With optB86b-vdW on r2SCAN geometries, we obtain for Fe migration by the interstitial mechanism in Ta (space group Im-3m) (remark: not checked against measurements; activation energies built on it missed their lab check) a migration barrier (in all three dimensions) of 0.11 eV.
With ωB97M-V/SMD//B3LYP-D4, we obtain for the first transition state in the aqueous cleavage of the Si-O bond of Si-OH at a bridgehead of the cage Si(OSiH2O)3SiH (a cluster model of SiO2) by H3PO4 (3 further explicit waters, etchant at 1 mol/L, associative path; at this point: Si-O forms) a Si-O Wiberg bond order (bond to the leaving group) of 0.74, an intrinsic atomic orbital charge on the central Si of 1.89 e, an intrinsic atomic orbital charge on the leaving O of -0.86 e and a Si-O Wiberg bond order (forming bond) of 0.23.
Calculations on cleavage on the (110) plane of Pb (space group Fm-3m) (cut between atomic planes 1.77 Å apart) with r²SCAN yield a rigid separation energy (at a rigid opening of 0.15 Å) of 0.016 J/m², a rigid separation energy (at a rigid opening of 0.3 Å) of 0.054 J/m², a rigid separation energy (at a rigid opening of 0.45 Å) of 0.105 J/m², a rigid separation energy (at a rigid opening of 0.6 Å) of 0.164 J/m², a rigid separation energy (at a rigid opening of 0.8 Å) of 0.247 J/m² and a rigid separation energy (at a rigid opening of 1.05 Å) of 0.350 J/m².
Calculations on a single Pd adatom on the uncovered wurtzite ZnO(10-10) surface with r2SCAN+rVV10 (remark: this method missed its lab check on metal adatoms) yield an adsorption energy from the free atom (negative if bound) of -2.223 eV.
Calculations on the elementary step MoI4* + SiCl3* → MoI3* + SiCl3I* on Si-terminated Mo5Si3(110) with rev-vdW-DF2 (remark: this method missed its lab check; only an estimate, as no saddle converged) yield an activation barrier from the separately adsorbed reactants of 2.64 eV.
With rev-vdW-DF2, we obtain for CH3CH2OH adsorbed on Mo(110) precovered with 2.7 CH2CHCH2 per nm² (1.12 nm² cell) (remark: this method missed its lab check on clean surfaces) an adsorption energy (negative if bound) of -0.67 eV and a change in adsorption energy from the clean surface (positive if weaker) of 0.25 eV.
With ωB97M(2) with measured sublimation enthalpies, we obtain for the reaction Ni(acac)2(g) + CH3CH2OH(g) → Ni(s) + 2 Hacac(g) + CH2CHOH(g) (Hacac: acetylacetone (enol), acac: acetylacetonate) (remark: the same calculation in ωB97M-V missed its lab check) a reaction enthalpy at 298 K of 1.30 eV.
With r2SCAN+rVV10//rev-vdW-DF2, we obtain for the conversion of adsorbed CH3CH2OH to adsorbed CH3CH2O plus adsorbed hydrogen on Ir(111) covered beforehand by 1.9 hfac per nm² (1.61 nm² cell, hfac: hexafluoroacetylacetonate) (remark: the same calculation in rev-vdW-DF2 missed its lab check on clean surfaces' barriers; the clean surface's cell may differ in width) an energy of the transition state less that on the clean surface, both relative to the gas of -0.01 eV.